Calculated properties

Compound  Symmetry  Case  Method  Resistivity from phonons at 300 K (in the basal plane) [μΩ cm]  Resistivity from phonons at 300 K (along c) [μΩ cm]  Electron-phonon coupling constant λ  Electrons' mean free path at 300 K [nm]
ordered Ta0.5Nb0.5VC  P3m1  -  r²SCAN  27.13  23.18  0.194  10.99
Sr2IrGe  R3m  -  r²SCAN  21.93  93.43  0.479  6.613
PtPd3  I4/mmm  -  PBEsol  10.57  13.03  0.395  5.561
Au3Ni  P6_3/mmc  -  PBEsol  4.395  5.039  0.129  21.70
Zr4AuAlN2  P-6m2  -  r²SCAN  28.89  95.36  0.453  5.769
HfPtPd2  P4/mmm  -  r²SCAN  10.53  10.22  0.050  66.58
MgNb2B6  P6/mmm  -  r²SCAN  10.19  24.57  0.309  14.16
Mg3TiIr4  P4/mmm  -  r²SCAN  5.074  4.494  0.169  24.14
Sc3O  R-3c  -  r²SCAN  219.2  45.31  0.501  1.827
BaPdSnSi2  I4mm  constrained to the BaPdGeSi2 lattice  PBEsol  14.39  29.54  0.399  9.453
TiTaAl6  P4/mmm  -  PBEsol  15.21  19.25  0.113  17.39
CaHfCu4Al2  P-6m2  -  r²SCAN  16.94  70.18  0.282  7.966